Computed values

SiO2 (P6222) | revPBE (remark: doubtful: it includes the strain energy of another functional's geometry) | energy relative to the Ima2 phase -9.95 meV/atom